DFT results

MgCdZn₂Se₂S₂ in C2; HISS; theoretical Eg: 3.2 eV
HfZr₄Cu in P4/mmm, fixed HfZr₄Ag cell; HSE06; theoretical Eg: 0.0 eV
Ti₃Au₂NiGaAl₂ in Amm2, fixed Ti₃Rh₂NiGaAl₂ cell; GGA-PBEsol; theoretical Eg: 0.0 eV
K2GeCl6 in I4/m; HSE06; theoretical Eg: 3.4 eV
In₄AsPSb₂ in I4̄; HSE06; theoretical Eg: 0.5 eV
TiAl3-type Pd₃In in I4/mmm, under 2.5 GPa pressure; SCAN; theoretical Eg: 0.0 eV
Ta₄GaSiN₂ in P6̄m2, fixed V₄GaSiN₂ cell; HSE12; theoretical Eg: 0.0 eV
AuPbCl3 in Pm; HISS; theoretical Eg: 4.5 eV
AgCuAl₂O₄ in P6̄m2, -0.5% (0001) biaxial strain; PBEsol+U+D3; theoretical Eg: 1.4 eV
KNa₄CuO₂Se in P4/mmm, uniaxial [001] strain of +3%, laterally clamped; r²SCAN; theoretical Eg: 1.8 eV
In2Ga3AlP6 in P-4m2; LDA; theoretical Eg: 1.1 eV
LaCdAsO in P4/nmm, fixed LaZnAsO cell; r²SCAN; theoretical Eg: 1.6 eV
Ga₂AlP₂Sb in Cm, fixed Ga₂AlP₂As cell; GW (G0W0@HSE06); theoretical Eg: 1.5 eV
C₃IN in P2₁/m, under 1.5 GPa pressure; r2SCAN0; theoretical Eg: 4.8 eV
Sr3Al2Se6 in I4/mmm; LAK; theoretical Eg: 0.0 eV
Ta3Ti3N4 in P4mm; HSE06; theoretical Eg: 0.0 eV